Simulation summary

## chalcopyrite copper gallium selenide, (001) plane strained biaxially by +2.4%
mBJ results
calculated Eg: 0.9 eV
expt.: unstrained CuGaSe2 (chalcopyrite, I-42d): band gap 1.68 eV (300 K)

## carborundum (SiC) [P3m1], (10-10) plane strained biaxially by -1.2%
PBEsol results
calculated Eg: 1.5 eV
expt.: unstrained SiC (α (hexagonal), P63mc): band gap 3.1 eV

## GaB5N4P2 [Amm2], pressure: 3 GPa
HSE06@PBE results
calculated Eg: 1.2 eV

## rutile germanium oxide, (100) plane strained biaxially by -1%
GW (G0W0 from PBE) results
calculated Eg: 3.3 eV
expt.: unstrained GeO2 (rutile, P42/mnm): band gap 4.68 eV

## tetragonal PbTiO3 [P4mm]
WC results
calculated Eg: 1.8 eV

## Zr3Sn3N8 [R3]
HSE06@PBE results
calculated Eg: 2.0 eV

## cesium lead trichloride (CsPbCl3) [Amm2]
r²SCAN results
calculated Eg: 2.6 eV

## InScAl2N4 [P-42m], on the lattice of InGaAl2N4
HSE06 results
calculated Eg: 3.7 eV

## Li6MgCl8 [Fm-3m]
HSEsol results
calculated Eg: 7.7 eV

## MnCoAl2 [P4/mmm]
optB88-vdW results
calculated Eg: 0.0 eV

## CuGaBr4 [C2/m]
PBE+D3(BJ) results
calculated Eg: 0.4 eV

## zinc-blende tin monocarbide, uniaxially strained by +0.8% along [110]
PBEsol results
calculated Eg: 0.8 eV